DFT results

compound  symmetry  case  theory  remark  result
4H-Ge  P6$_{3}$/mmc, no. 194  +4.5% shear strain between [0001] and [11-20]  r2SCAN  -  lowest optical phonon at the zone centre (negative if imaginary) 51.26 cm⁻¹
C$_{24}$H$_{14}$N$_{2}$O$_{2}$Se$_{2}$  P2$_{1}$/c, no. 14  -  rVV10  -  lowest optical phonon at the zone centre (negative if imaginary) 21.65 cm⁻¹
KAt  Fm$\bar{3}$m, no. 225  -  HSE06  -  formation energy -1.7 eV/atom
C$_{3}$H$_{12}$AlN  R3m, no. 160  +3.6% biaxial strain in the (11-20) plane  r2SCAN+D3(BJ)  doubtful  hole mass (harmonic mean over directions) 3.335 m_e
Ca$_{3}$MgO$_{12}$  C2, no. 5  -  r2SCAN  -  hole mass (harmonic mean over directions) 2.382 m_e; median energy of the optical transitions 10.59 eV
Ce$_{4}$Pt$_{3}$AuIn$_{2}$  Amm2, no. 38  -  r2SCAN  -  volume 23 Å³/atom
MoP2  Cmc21  -1.5% uniaxial strain along [100]  HSE06  -  density of states within about 0.2 eV of the Fermi level 0.109 states/eV per atom; energy relative to the unstrained cell 3.002 meV/atom; uniaxial stress, positive in tension -4.638 GPa
YB$_{6}$  Pm$\bar{3}$m, no. 221  +2% biaxial strain in the (110) plane, other dimensions held  vdW-DF-cx  -  calculated band gap 0.0 eV
SrSc2S4  I422  -  PET-MAD-S 1.6 (machine-learned potential)  -  formation energy -2.1 eV/atom
HfPd2O6  P-31m  -  LDA  -  elastic constant C13 198.4 GPa; elastic constant C33 247.7 GPa; elastic constant C44 147.8 GPa; Poisson's ratio (Hill average) 0.320; longitudinal speed of sound in a polycrystal 6.651 km/s; transverse speed of sound in a polycrystal 3.424 km/s
PdAuIn$_{4}$  P4/mmm, no. 123  -  PET-OMat-S (machine-learned potential)  -  formation energy -0.3 eV/atom
NbVRu$_{3}$Ge$_{2}$  R3m, no. 160  -  AM05  doubtful: it includes the strain energy of another functional's geometry  formation energy -0.4 eV/atom